compound & symmetry & case & functional & remark & result \\
\hline
wurtzite BeO & - & vacant oxygen site, μ_tot(q = 0) = 0 μB, μ_tot(q = -1) = 1 μB & DFT-HSE06 & one charge is never the lowest (negative U) & acceptor ionization energy (0/1−) 8.55 eV; (0/1−) charge transition level below the CBM 1.01 eV \\
H_i near the HfO2/GaAs(001) interface with Ga termination & - & 0.7 Å into the amorphous HfO2 from interface 2, the lower cation-terminated (001) face of GaAs against HfO2, bonded to 1 O at charge +1, bonded to 1 O at charge -1 & DFT-HSE06 & one site in one model; one charge is only metastable; the H stays a proton, with its electrons on the stack's own atoms; this method missed its lab check & (+1/0) charge transition level above the VBM of GaAs 1.86 eV; CTL (+1/0) depth below the GaAs CBM -0.61 eV; trap energy ET − EV for the +1/0 transition, with respect to the a-HfO2 valence band 4.05 eV; depth of the (+1/0) defect level below the conduction band edge of amorphous HfO2 1.50 eV; (+1/-1) charge transition level above the VBM of GaAs 1.47 eV; CTL (+1/-1) depth below the GaAs CBM -0.23 eV \\
a free-standing (001) film of 6 cation layers cut from polar orthorhombic (Pca21) Hf0.5Zr0.5O2 & - & polar axis c, Hf and Zr in alternate planes, with 2 × (OH⁻ added on the positive face and H⁺ added on the negative face) per 26 Å² cell, faces named by its polarization as cut & PBEsol on r2SCAN+rVV10 geometries & not checked against measurements; the film left that phase as it relaxed, and what it became depends on the search; rough, as the bare film leaves this phase & adsorption energy ΔE_ads of H2O on the bare slab, normalized per pair of surface charges added (negative if stabilizing) -1.984 eV \\
the reaction HI* → H* + I* on Mo(110) precovered with 6.2 Br per nm² & - & 1.12 nm² cell & rev-vdW-DF2 & this method missed its lab check on clean surfaces' barriers; the saddle is mainly another motion than the bond's breaking; the clean surface's value is doubtful & transition-state energy relative to that on the clean surface, both referenced to the gas phase 0.39 eV \\
gas-phase reaction of SiH(N(CH3)2)3 and Zn(C2H5)2 yielding Si(CH2CH3)(N(CH3)2)3 and ZnH(C2H5) & - & - & r2SCAN-D4//ωB97X-D3(BJ) & not checked against measurements & 298 K reaction enthalpy -26.3 kJ/mol \\
In-Ga-O in the amorphous phase (In:Ga at. ratio 1:5) & - & Ga atom (bonded to 4 O; 3.91 Å from the defect) at interstitial H (charge -1; as H on metal; nearest metals Ga at 1.5 Å, Ga at 2.6 Å, Ga at 2.7 Å, In at 2.8 Å and Ga at 3.1 Å) & DFT-r2SCAN & not checked against measurements; a learned potential made the glass; usually not the lowest form at this charge; includes a lasting rearrangement of the glass; without the cell's charged background, about 0.2 eV higher per unit of positive charge; with the core hole its sign may differ & initial-state chemical shift of the Ga 1s binding energy from its mean in the defect-free film 0.16 eV; Ga 1s binding energy shift without final-state effects, relative to the same atom in the absence of the defect 0.03 eV \\
Ga2O3 in the amorphous phase & - & O atom (neighbours Ga at 1.83 Å (which has 4 O), Ga at 1.85 Å (4 O), Ga at 1.86 Å (5 O); 2.79 Å from the defect) at an O vacancy (charge +2; the missing O was bonded to 2 Ga; nearest metals Ga at 2.5 Å, Ga at 2.9 Å, Ga at 3.2 Å, Ga at 3.4 Å and Ga at 3.6 Å) & LAK on r2SCAN geometries & such values missed their lab check; a learned potential made the glass; includes a lasting rearrangement of the glass & nuclear quadrupole coupling constant C_Q of ¹⁷O 6.13 MHz; quadrupolar asymmetry 0.35 \\
ZnInGaO4 & R3m & gadolinium dopant on a gallium site, ordered structure, neutral defects, concentration 1 × 10²⁰ cm⁻³, directionally averaged & HSE06 (partly with r2SCAN force constants) + T-matrix and Boltzmann transport & the same calculation in r2SCAN missed its lab check; the real, disordered material conducts heat much less well; probably a little high, from the phonon mesh & drop in κ_lat at room temperature 20 %; defect-induced thermal resistivity at room temperature 9.9 m K/kW \\
BP:Si (F-43m, [Si] = 1.3×10²¹ cm⁻³, 3.12% of the P sublattice) & - & neutral dopants on a regular lattice, r2SCAN cell of the dopant-free crystal, SOC off & LAK on r2SCAN geometries & not checked against measurements & VBM energy of the doped crystal relative to the pristine VBM, after alignment at the host cores 0.172 eV; unfolded spectral weight of the valence band maximum 95 %; Si character of the VBM 3.7 %; dopant-induced CB edge shift (host-core reference) 0.074 eV; fraction of spectral weight preserved at the conduction band edge 99 %; Si-projected weight of the conduction-band edge 0.8 % \\
ZnF2(110) with one added ZnF2 unit & - & ligand transfer F* + BCl3 → Cl* + BFCl2, which hands Cl to the added Zn atom (originally bonded to 5 F), 1.65 nm² cell & r2SCAN+rVV10 & this method missed its lab check on barriers; the product has a lower form & overall energy barrier, desorption included (largest energy rise from any state to any later state) 0.98 eV \\
amorphous Ga-Zn oxide (Ga:Zn = 1:1) & - & O atom (bonded to 2 Ga and 1 Zn; 3.35 Å from the defect) at interstitial H (charge +1; as a hydroxyl; nearest metals Ga at 2.4 Å, Zn at 2.7 Å, Ga at 2.8 Å, Zn at 2.8 Å and Ga at 3.4 Å) & LAK on r2SCAN geometries & such values missed their lab check; a learned potential made the glass; the sign means little, as η is near 1 & nuclear quadrupole coupling constant C_Q of ¹⁷O -4.10 MHz \\
the reaction cyclo[CH(O)CH2CH2CHCHCH2CH2CH]* → cod* + O* on Pt(111) & - & cod: 1,5-cyclooctadiene & optB88-vdW//rev-vdW-DF2 & not checked against measurements & ΔEr (each adsorbed species calculated separately) -0.24 eV \\